DFT results

* Hf3SnO8 (P-43m), neutral Cu interstitial, 24-atom cell: PBE largest shift of a host atom 0.293 Å
* ReFe3 (P63/mmc): PET-OMat-S (machine-learned potential) formation energy -0.02 eV/atom
* Ga$_{2}$In$_{2}$Se$_{3}$Te, As-for-Se substitution (site 3 of 3) in a sheet, 16.7% As doping: PBE (remark: doubtful) work function 5.19 eV
* ordered Hf$_{0.5}$Ti$_{0.5}$O$_{2}$ (C2), (100) surface plane, film thickness 4.9 Å: PBEsol surface energy 0.85 J/m2
* ε-Ag3Sn (Pmmn), (100) surface, 9.8 Å film: WC (remark: doubtful: it includes the strain energy of another functional's geometry) surface energy 0.78 J/m2
* Y$_{2}$LuLaO$_{6}$ (Pm): SCAN energy of mixing from LaYO3 and LuYO3 in the P2/m structure 4.025 meV/atom
* ordered MoAs$_{0.5}$P$_{0.5}$ (Pmn2$_{1}$), (100) surface plane, film thickness 4.9 Å: r2SCAN calculated band gap 0.00 eV
* NbTl$_{3}$S$_{2}$Se$_{2}$ (Fmm2), neutral S vacancy defect, supercell of 32 atoms: PBEsol net spin moment of the cell 2 μB, largest spin moment on one atom 1.416 μB